Calculations on Pb on Si's site in beta-Si3N4 (P63/m) (charge 0) with r2SCAN yield a q_Bader(N) for one atom 3.2 Å from the defect center of -2.31 e and a ⟨q_Bader⟩ over 2 N atoms at 3.4 Å from the defect centre of -2.31 e.